Simulation summary

We ran transition-state theory on rev-vdW-DF2//r²SCAN+rVV10 on the reaction O-H* + Ru(dmpd)2 → O-Ru(dmpd)* + Hdmpd (Ru(dmpd)2 = bis(2,4-dimethylpentadienyl)ruthenium) at a full inhibitor layer of bis(dimethylamino)dimethylsilane (bound by SiMe2(NMe2)2 + H* → SiC4H12N* + C2H7N; 2.1 per nm²) on a-SiO$_{2}$ with a surface OH coverage of 4.1 per nm² (1.45 nm² cell, gas at 10 Pa) (remark: not checked against measurements; one patch of a glass that a learned potential made; the separated products may be too high; the slab has a lower form; with estimated vibrations) and found that its Arrhenius activation energy of desorption of the gaseous product (250 °C) is 0.71 eV and its log10 of the rate constant of desorption of the gaseous product in s⁻¹ (250 °C) is 12.8.